ordered TiSi0.75Ge0.25 [P2/m, #10], -0.75% uniaxial deformation along [100] | GGA-PBE | V/N 15.0 Å³ per atom
ZrPCl [P-4m2, #115], external pressure of 0.5 GPa | GW (G₀W₀@PBE) | theoretical energy band gap 1.04 eV
CoRhAl [P3m1, #156] | LAK | mean density of states in a window of roughly ±0.2 eV centred on E_F 0.496 states/eV per atom | mean Fermi velocity ⟨v_F⟩ 4.329 10⁵ m/s | spin polarisation near the Fermi level -15.53 % | maximum local spin moment 1.854 μB
AlB3N2P2 [Cm, #8] | GFN1-xTB (tight binding) | longitudinal sound velocity v_l (polycrystalline) 9.884 km s⁻¹ | transverse acoustic velocity v_T in polycrystalline form 5.645 km s⁻¹ | Debye temperature from elastic constants 853.2 K
MoIr9 [P-6m2] | PET-OMat-S (machine-learned potential) (remark: without LO-TO splitting) | highest phonon wavenumber at q = 0 (without LO–TO splitting) 235 cm-1
lead selenide, two-dimensional (2D) nanosheet, strained -1% along both in-plane axes | LDA | hole effective mass (harmonic mean over directions) 0.088 mₑ | ΔE vs. the undeformed cell 2.663 meV atom⁻¹ | mean in-plane 2D stress (positive = tensile) -0.974 N/m
Ru3Cu [P-6m2, #187] | BLYP | mean density of states in a window of roughly ±0.2 eV centred on E_F 0.733 states/eV per atom | mean Fermi velocity ⟨v_F⟩ 5.187 10⁵ m/s
MgCd2Mn3Te6 [P4/mmm, #123] | GGA-PBE | total magnetic moment per atom 1.17 Bohr magnetons per atom